Q: What does r2SCAN + T-matrix and Boltzmann transport give for Ti on Ga's site in beta-Ga2O3 in C2/m (octahedral Ga site, charge +1, no free-carrier scattering, 1e20 defects/cm³, averaged over directions) (remark: this method missed its lab check on dopants that give free carriers; the change in the bonds probably reaches beyond the atoms calculated)?
A: The LTC at 300 K with the defect modelled solely by its mass difference ΔM is 18.5 W/(m K).

Task: estimate the rev-vdW-DF2 result for the elementary step CH3N(CH)CH2* + * → CH3NCH2* + CH* on Al-terminated RuAl(100) (remark: this method missed its lab check).
Answer: intrinsic activation energy of the surface step, from the adsorbed reactant 1.01 eV

Q: What does ωB97X-D3(BJ) give for the transition state of the gas-phase reaction Al(CH3)3 + cyclo[OSiH2OSiH2OSiH2OSiH2] → Al(OSiH2OSiH2OSiH2OSiH2CH3)(CH3)2 (singlet path; second reactant: a molecular model of a siloxane ring of four Si; surface modeled: silica)?
A: The imaginary frequency magnitude is 164 cm^-1, the bond length d_Al–Si of the additional bond between the two reacting species is 2.81 angstrom, the bond order (Mayer) of the additional Al···Si bonding interaction between the reactants is 0.13 and the Hirshfeld group charge Q of the atoms originating from the first reactant is 0.11 e.

Task: estimate the r²SCAN result for wolfram in Im-3m, #229 (pure shear stress on the (110) plane in the [001] direction).
Answer: interatomic distance of the W-W neighbours stretched most by the load at 38.5% strain in shear 3.451 angstrom

Q: What does r2SCAN + a Boltzmann size-effect model give for Au5Sr in P6/mmm, #191 (monocrystalline, zero surface specularity, mean over crystallographic orientations) (remark: not checked against measurements; its bulk resistivity comes from a calculation that missed its lab check)?
A: The electrical resistivity at T = 295 K for a square cross-section interconnect line with 5 nm width is 47.8 μΩ·cm, the electrical resistivity at T = 295 K for a square cross-section interconnect line with 10 nm width is 32.7 μΩ·cm, the electrical resistivity at T = 295 K for a square cross-section interconnect line with 20 nm width is 25.0 μΩ·cm and the electrical resistivity at T = 295 K for a square cross-section interconnect line with 50 nm width is 20.6 μΩ·cm.

Task: estimate the ωB97X-D3(BJ) result for gaseous Si3Cl8⁺ (doublet, cation of: octachlorotrisilane).
Answer: shortest Si–Cl bond length 1.992 angstrom, longest Si–Cl bond length 1.998 angstrom and length of the Si-Si bond 2.441 angstrom

Task: estimate the HSEsol result for a zinc antisite on the gallium site in indium gallium zinc oxide in P2/m, #10 (ordered cation distribution, stable (not metastable) configuration for each charge state) (remark: not checked against measurements).
Answer: relaxation volume ΔV_rel of the 0 charge state 2.8 Å^3

Q: What does transition-state theory on RPBE//r2SCAN+rVV10 give for the etch step *TiF + *F → TiF2(g) (the Ti is an adatom, and takes F from the terrace) on Ti(0001) with 0.8 F per nm² on its terrace (1.19 nm² cell) (remark: not checked against measurements; a higher saddle may lie on the way; its electronic state is in doubt; r2SCAN+rVV10's magnetism here may be an artefact; the products lie above the transition state)?
A: The log10[k(25 °C)/s⁻¹] for crossing the barrier is 2.9, the log10[k(250 °C)/s⁻¹] for crossing the barrier is 7.3 and the log10[k(600 °C)/s⁻¹] for crossing the barrier is 9.6.

Q: What does B2GP-PLYP-D3(BJ)//ωB97X-D3(BJ) give for gaseous HfH (name: hafnium monohydride) (remark: not checked against measurements; spin-contaminated)?
A: The anion vertical electron detachment energy (VEDE) is 0.36 eV.

Q: What does r²SCAN give for wurtzite Al0.67Sc0.33N with 4.17% Hf on the cation sublattice and 4.17% C on the anion sublattice (no applied stress, one SQS realization with cell contents Al30Sc16Hf2C2N46) (remark: not checked against measurements)?
A: The lattice parameter a is 3.304 angstrom and the c lattice parameter is 4.974 angstrom.

Task: estimate the PBE0-D3(BJ)//ωB97X-D3(BJ) result for the gas-phase DEA pathway from GeF(OH)2 to the fragment anion OH⁻ and its neutral counterpart GeF(OH) (remark: not checked against measurements).
Answer: 0 K thermochemical threshold energy 0.41 eV

Task: estimate the PBEsol on HSE06 geometries result for a vacancy of O in Si2N2O in Cmc21 (charge -1, spin 1/2, about C1 symmetry, nucleus: Si with 3 N at 1.79 to 1.84 Å and 1 Si at 2.38 Å, with the most spin).
Answer: spin density integrated over the atom's Voronoi cell 0.260 electrons

Q: What does r2SCAN ΔSCF on r2SCAN+rVV10 geometries give for a C atom (bonded to H, 2 C and Ti; one of 10 alike) of gaseous bis(cyclopentadienyl)dimethyltitanium (TiCp2Me2) (molecule in isolation)?
A: The C 1s photoelectron peak position on a vacuum-referenced binding-energy scale calibrated with one experimental line is 290.05 eV, the C 1s binding energy shift relative to C bonded to 4 H in gas-phase CH4 is -0.79 eV, the C 1s binding-energy shift excluding final-state relaxation, relative to C coordinated to 4 H in gaseous CH4 is 0.89 eV and the electronic relaxation part of the carbon 1s XPS shift, referenced to C attached to 4 H in CH4 vapour is -1.68 eV.

Q: What does r²SCAN give for Zr-doped Σ9 (221)[1-10] symmetric tilt grain boundary in bcc Mo (1 solute atom per 0.89 nm²) (remark: this method missed its lab check)?
A: The min E_seg vs. substitutional solute in bulk Mo (E_seg < 0: segregation favored) is -1.49 eV.

Q: What does PBEsol on HSE06 geometries give for an arsenic dopant on a silicon site adjacent to hydrogen in an interstitial position in alpha-quartz silicon dioxide in P3221, #154 (charge state -1, total spin 1/2, approximate point group C1) (remark: this charge is never the stable one)?
A: The total arsenic spin population is 0.65 electrons, the total hydrogen spin population is 0.02 electrons, the total oxygen spin population is 0.31 electrons and the total silicon spin population is 0.02 electrons.

Task: estimate the ωB97M-V/SMD//B3LYP-D4 result for Si–Ge bond cleavage in Si(GeH3)(OH)2-GeH3 (a cluster model of SiGe) by HF2⁻ in aqueous solution (explicit solvation by 3 further H2O, 1 mol dm⁻³ etchant, by an associative mechanism) (remark: this method missed its lab check; ωB97M-V's barriers for Ge and SiGe are far above those from measured etch rates).
Answer: Gibbs free energy of activation ΔG‡ at 25 °C for the greatest climb from the reactants or any previously reached minimum 50.9 kJ mol⁻¹, log10 of the Eyring rate constant per bond (s⁻¹) at 25 °C and 1 M etchant 3.9 and base-10 logarithm of the second-order rate constant per bond in L/(mol·s) from the Eyring equation at 25 °C and infinite dilution 3.9

Task: estimate the rev-vdW-DF2 result for the transition state for F diffusion into Si-terminated CoSi2(111) (the most weakly bound atom of an adsorbed layer of 4.0 F atoms/nm² (2 per cell), with the others left on the surface, between its most stable site up to 2.58 Å deep and that 2.58 to 5.16 Å deep) (remark: a whole plane shifted sideways, so it may depend on the slab's size; the saddle leads to a state with a displaced host atom).
Answer: F height above the topmost atoms of the clean surface -2.87 angstrom, d_min(F–Si) 1.72 angstrom, d_min(F–Co) 1.96 angstrom, nearest-neighbor F–F distance between this atom and the rest of the layer 5.65 angstrom and QTAIM charge of F -0.91 e

Task: estimate the PBE0-D3(BJ)//ωB97X-D3(BJ) result for the gas-phase dissociation AlCl(OH2) → Al(OH2) + Cl (remark: not checked against measurements; a structure keeps a stray imaginary mode).
Answer: D_0 5.07 eV

Task: estimate the LDA on r2SCAN geometries result for 1/2[1-10](111) slip in cadmium(II) sulfide in F-43m, #216 (glide-set plane) (remark: not checked against measurements).
Answer: unstable stacking fault energy γ_usf with in-plane relaxation also allowed 702 mJ/m²

Q: What does HSE06 give for nitrogen in an interstitial position in monoclinic hafnium dioxide?
A: The nearest-neighbour N–O distance, charge state +3 is 1.24 angstrom, the nearest-neighbour N–O distance, charge state +2 is 1.35 angstrom, the nearest-neighbour N–O distance, charge state +1 is 1.44 angstrom, the nearest-neighbour N–O distance, charge state 0 is 1.39 angstrom and the nearest-neighbour N–O distance, charge state -1 is 1.50 angstrom.

Task: estimate the r2SCAN-D4/SMD//B3LYP-D4 result for the Si-C bond-breaking step in wet etching of low-k SiCOH (modeled by the Si(OH)3-CH3 cluster) by HF in water (3 further explicit waters, etchant at 1 mol/L, a second alternative to the lowest path found, dissociative path) (remark: this method missed its lab check; rough, as a constrained structure stands in for a saddle).
Answer: Gibbs free energy of activation ΔG‡ at 25 °C for the greatest climb from the reactants or any previously reached minimum 159.9 kJ mol⁻¹

Task: estimate the ωB97X-D3(BJ) result for the reactant complex of the gas-phase ligand exchange SiHCl3 + AlCl3 → SiCl4 + AlHCl2 (singlet).
Answer: entropy relative to the separated reactants at 298 K and 1 bar -148.1 J/(mol K), bond length d_Cl–Al of the additional bond between the two reacting species 2.45 angstrom, bond order (Mayer) of the additional Cl···Al bonding interaction between the reactants 0.43 and Hirshfeld group charge Q of the atoms originating from the first reactant 0.24 e

Q: What does ωB97M-V//ωB97X-D3(BJ) give for the gas-phase dissociation Hf(EtCp)(NMe2)3⁺ → Hf(EtCp)(NMe2)2⁺ (rearranged) + NMe2 (remark: not checked against measurements)?
A: The 0 K dissociation energy is 2.10 eV.

Q: What does r2SCAN+rVV10 give for the band of the symmetric Si-C stretch of CH3 bonded to Si (mixed with the skeletal bend at Al bonded to four N; one mode per cell) at the reacting site after the step SiMe3(NMe2) → SiMe3* + NMe2* on bare AlN(10-10) (0.9 nm² cell) (remark: the product may have lower forms)?
A: The mean bond length ⟨r⟩ of the stretching bonds is 1.867 angstrom, the Cartesian interatomic force constant along the bond is 14.6 eV/Å² and the contribution of the assigned motion to the band is 42 %.

Q: What does r2SCAN+rVV10//rev-vdW-DF2 give for the surface step CHCHCHC(ads) → CHCHCH(ads) + C(ads) on C54-phase TiSi2(111) with Si termination (remark: the same calculation in rev-vdW-DF2 missed its lab check; the surface itself rearranges; the saddle has no imaginary mode on a rigid slab; the barrier may be too low, as DFT didn't follow the whole path)?
A: The intrinsic activation energy of the surface step, from the adsorbed reactant is 1.48 eV.

Task: estimate the RPBE result for a 5-atom Pt cluster on Ir(111) (unreacted with the surface) (remark: the same calculation in r2SCAN+rVV10 missed its lab check; a larger cell may hold a lower, longer shape).
Answer: energy of the heaped or upright form less the flat-lying form 0.63 eV

Q: What does LAK on r2SCAN geometries give for P63mc ZnO containing 1.2×10²¹ cm⁻³ of Sb_Zn substitutional defects (2.78% of Zn sites) (non-SOC calculation, ordered array of charge-neutral dopants, undoped r2SCAN cell parameters, dopant point group 3m) (remark: not checked against measurements; another form is close in energy, and other methods may prefer it)?
A: The EF − EC (undoped host with the same number of electrons in jellium) is 1.185 eV.

Task: estimate the r2SCAN+rVV10 result for a free-standing wurtzite (P6_3mc) GaN(10-10) slab with 6 cation layers (biaxial strain ε = -2%, bare surfaces) (remark: not checked against measurements).
Answer: effective coordination number (ECoN) of cation layer 1, counted from the surface (average of the two surfaces) 3.4, effective coordination number (ECoN) of cation layer 2, counted from the surface (average of the two surfaces) 4.0 and effective coordination number (ECoN) of cation layer 3, counted from the surface (average of the two surfaces) 4.0

Q: What does dielectric-dependent range-separated hybrid r2SCAN give for freestanding 1T-SnSe2 monolayer with one O adatom?
A: The stable defect charge q (EF = midgap) is 0.00 e, the highest stable charge state is 2 e and the most negative thermodynamically stable charge is 0.00 e.

Task: estimate the r2SCAN+rVV10 result for AlMe3 adsorbed on β-Si3N4(10-10) with 4.5 NH2 and 4.5 NH per nm² (coverage 0.76 × 10¹⁴ cm⁻², molecular state).
Answer: shortest Al-N bond length between adsorbate and surface 2.03 angstrom and largest change in Al–C bond distance upon adsorption 0.056 angstrom

Task: estimate the ωB97M-V//ωB97X-D3(BJ) result for gaseous GeH2(AsH3) (name: (arsine)dihydridogermanium).
Answer: Ge 4p AO contribution to the ionized MO (vertical ionization) 56 %, Ge 4s AO contribution to the ionized MO (vertical ionization) 22 %, H 1s AO contribution to the ionized MO (vertical ionization) 18 % and root-mean-square orbital radius r_rms of the electron removed by vertical ionization 1.7 angstrom

Q: What does rev-vdW-DF2//r2SCAN+rVV10 give for the reaction [C2F3O2]* + Ru(tmm)(CO)3 → [C2F3O2]Ru(tmm)(CO)2* + CO (Ru(tmm)(CO)3 = tricarbonyl(trimethylenemethane)ruthenium) at a full inhibitor layer of CF3COOH (bound by CF3COOH → C2O2F3* + ½ H2; 6.3 per nm²) on clean Ru(0001) surface (1.57 nm² periodic slab model) (remark: not checked against measurements)?
A: The reaction energy to the adsorbed products, relative to the separated reactants is 2.47 eV and the reaction energy between isolated reactants and isolated products is 2.59 eV.